Simulation summary

## Nb5Mn4Ru (P4/mmm), (110) surface, 6.5 Å film
HSE06 results
density of states within about 0.2 eV of the Fermi level: 0.494 states/eV per atom
spin polarisation near the Fermi level: -16.24 %
largest spin moment on one atom: 3.500 μB

## Ga3PSb2 (P3m1)
r²SCAN results
density of states within about 0.2 eV of the Fermi level: 0.034 states/eV per atom